Simulation summary

crystal & case & theory & remark & excess specific resistance relative to the clean boundary [fΩ m²] & resistance-area product [fΩ m²] & average electron reflection coefficient [%] & specific Landauer conductance (per unit area) [×10¹⁵ S/m²] \\
\hline
S at the Σ3 (112)[1-10] symmetric tilt grain boundary (coherent twin) in bcc W & substituting for W, 8.13 solute atoms per nm² & r2SCAN + Landauer transport & this method missed its lab check on pure metals' clean boundaries; the solute changed the boundary's structure; may not be converged & 1.38 & 2.38 & 66.6 & 0.2801 \\